Simulation summary

crystal	space group	functional	remark	result	measured
Ag2CdGeS4	I-4	DFT-HSE06	-	calculated density 4.714 g/cm^3; mean NN distance 2.355 Å; unit-cell parameter a 5.813 Å; lattice parameter c 11.03 Å; mean bond length at the S site for 4-fold coordination 2.483 Å	Ag2CdGeS4 (orthorhombic, Pmn2_1, Pmn21): density 4.8334 g/cm³ (X-ray density)
Mg<sub>8</sub>Ru<sub>3</sub>RhIr<sub>2</sub>Au<sub>2</sub>	#6	DFT-r2SCAN	-	calculated density 9.390 g/cm^3; mean NN distance 2.663 Å; unit-cell parameter a 7.659 Å; unit-cell parameter b 4.415 Å; lattice parameter c 7.661 Å; angle β between the conventional lattice vectors a and c 109.7 °	-
Cs3RbHg4	P1	DFT-r2SCAN	-	calculated density 5.640 g/cm^3; mean NN distance 3.436 Å; unit-cell parameter a 7.172 Å; unit-cell parameter b 7.543 Å; lattice parameter c 7.627 Å; mean bond length at the Cs site for 13-fold coordination 4.255 Å	-
Ta2Pb2Se3S	Cm	DFT-r2SCAN	-	calculated density 9.089 g/cm^3; mean NN distance 2.642 Å; unit-cell parameter a 37.71 Å; unit-cell parameter b 3.444 Å; lattice parameter c 5.957 Å; angle β between the conventional lattice vectors a and c 99.09 °	-
Cs<sub>6</sub>TeSO<sub>8</sub>F<sub>2</sub>	#216	DFT-HSE06	-	calculated density 4.097 g/cm^3; mean NN distance 2.261 Å; unit-cell parameter a 12.21 Å; mean bond length at the Te site for 4-fold coordination 1.809 Å; mean bond length at the S site for 4-fold coordination 1.478 Å	-
SrMo<sub>4</sub>W<sub>2</sub>S<sub>8</sub>	#2	DFT-r2SCAN	-	calculated density 6.251 g/cm^3	-
Ba<sub>4</sub>GaFeSe<sub>2</sub>	#6	DFT-r2SCAN	-	calculated density 4.638 g/cm^3; mean NN distance 3.081 Å; mean bond length at the Ga site for 2-fold coordination 2.492 Å; mean bond length at the Fe site for 2-fold coordination 2.492 Å	-
Ge<sub>4</sub>Bi<sub>2</sub>TaNbO<sub>12</sub>	#1	rev-vdW-DF2	doubtful: the cells may differ in a second way, such as a distortion that only some of them made, so their differences needn't come from the stated change	calculated density 5.882 g/cm^3	-
Ir<sub>4</sub>Al<sub>3</sub>Sn<sub>3</sub>	#10	DFT-r2SCAN	-	calculated density 11.44 g/cm^3; mean NN distance 2.615 Å; unit-cell parameter a 5.381 Å; unit-cell parameter b 4.326 Å; lattice parameter c 7.523 Å; angle β between the conventional lattice vectors a and c 90.95 °	-
Ga<sub>4</sub>AlBAs<sub>4</sub>Sb<sub>2</sub>	#8	DFT-HSE06	-	calculated density 5.179 g/cm^3; mean NN distance 2.335 Å; unit-cell parameter a 6.969 Å; unit-cell parameter b 12.02 Å; lattice parameter c 6.968 Å; angle β between the conventional lattice vectors a and c 109.1 °	-
Cu<sub>2</sub>In<sub>3</sub>Ga<sub>3</sub>P<sub>4</sub>S<sub>4</sub>	#23	DFT-r2SCAN	-	calculated density 4.541 g/cm^3; mean NN distance 2.370 Å; unit-cell parameter a 5.575 Å; unit-cell parameter b 5.603 Å; lattice parameter c 21.84 Å; mean bond length at the In site for 4-fold coordination 2.520 Å	-
Mo<sub>3</sub>WS<sub>4</sub>Se<sub>4</sub>	#6	HSE06+D3	-	calculated density 6.686 g/cm^3; mean NN distance 2.422 Å; unit-cell parameter a 5.528 Å; unit-cell parameter b 3.200 Å; lattice parameter c 12.86 Å; angle β between the conventional lattice vectors a and c 90.06 °	-
Cs<sub>2</sub>Rb<sub>2</sub>Ag<sub>2</sub>PAs	#6	DFT-HSE06	-	calculated density 4.523 g/cm^3; mean NN distance 3.047 Å; unit-cell parameter a 6.625 Å; unit-cell parameter b 6.360 Å; lattice parameter c 6.894 Å; angle β between the conventional lattice vectors a and c 106.5 °	-
PbSn<sub>3</sub>Te<sub>2</sub>Se<sub>2</sub>	#65	DFT-PBEsol	-	calculated density 6.883 g/cm^3; mean NN distance 3.068 Å; unit-cell parameter a 8.749 Å; unit-cell parameter b 12.33 Å; lattice parameter c 4.367 Å; mean bond length at the Te site for 6-fold coordination 3.088 Å	-
MgAs<sub>2</sub>P<sub>2</sub>	#14	DFT-HSE06	-	calculated density 3.649 g/cm^3; mean NN distance 2.352 Å; unit-cell parameter a 5.290 Å; unit-cell parameter b 5.274 Å; lattice parameter c 7.781 Å; angle β between the conventional lattice vectors a and c 98.19 °	-
Sr2Mg2GaSn	Pmc21	DFT-r2SCAN	-	calculated density 4.012 g/cm^3; mean NN distance 3.071 Å; unit-cell parameter a 4.800 Å; unit-cell parameter b 8.769 Å; lattice parameter c 8.109 Å; mean bond length at the Sn site for 9-fold coordination 3.251 Å	-
Rb3RhCl2F4	C2/m	DFT-HSE06	-	calculated density 3.205 g/cm^3; mean NN distance 2.292 Å; unit-cell parameter a 11.55 Å; unit-cell parameter b 6.568 Å; lattice parameter c 7.207 Å; angle β between the conventional lattice vectors a and c 106.5 °	-
SrCa<sub>3</sub>Ru<sub>2</sub>Ga<sub>2</sub>	#8	DFT-r2SCAN	-	calculated density 3.833 g/cm^3; mean NN distance 2.780 Å; unit-cell parameter a 14.65 Å; unit-cell parameter b 8.467 Å; lattice parameter c 9.056 Å; angle β between the conventional lattice vectors a and c 122.1 °	-
Sr2ZnSbP	Ima2	DFT-HSE06	-	calculated density 4.555 g/cm^3; mean NN distance 2.802 Å; unit-cell parameter a 6.487 Å; unit-cell parameter b 12.99 Å; lattice parameter c 6.809 Å; mean bond length at the Sb site for 2-fold coordination 2.717 Å	-
Ca<sub>12</sub>Sn<sub>3</sub>SiO<sub>4</sub>	#123	DFT-r2SCAN	-	calculated density 3.492 g/cm^3; mean NN distance 2.592 Å; unit-cell parameter a 6.784 Å; lattice parameter c 9.600 Å; mean bond length at the Si site for 12-fold coordination 3.370 Å; mean bond length at the Sn site for 12-fold coordination 3.400 Å	-
V<sub>12</sub>Ir<sub>3</sub>Rh	#202	DFT-r2SCAN	-	calculated density 9.942 g/cm^3; mean NN distance 2.450 Å; unit-cell parameter a 9.519 Å; mean bond length at the Ir site for 12-fold coordination 2.660 Å; mean bond length at the Rh site for 12-fold coordination 2.663 Å	-
Zn<sub>4</sub>Se<sub>2</sub>TeS	#6	DFT-HSE06	-	calculated density 5.068 g/cm^3; mean NN distance 2.440 Å; mean bond length at the Te site for 4-fold coordination 2.593 Å; mean bond length at the S site for 4-fold coordination 2.404 Å	-
Ta<sub>3</sub>NbRh<sub>12</sub>	#229	DFT-r2SCAN	-	calculated density 13.40 g/cm^3; mean NN distance 2.736 Å; unit-cell parameter a 7.739 Å; mean bond length at the Ta site for 12-fold coordination 2.736 Å; mean bond length at the Nb site for 12-fold coordination 2.736 Å	-
NaLiCa<sub>2</sub>In<sub>2</sub>F<sub>12</sub>	#143	DFT-HSE06	-	calculated density 4.576 g/cm^3; mean NN distance 2.215 Å; unit-cell parameter a 5.822 Å; lattice parameter c 7.018 Å; mean bond length at the Na site for 6-fold coordination 2.283 Å; mean bond length at the Li site for 6-fold coordination 2.192 Å	-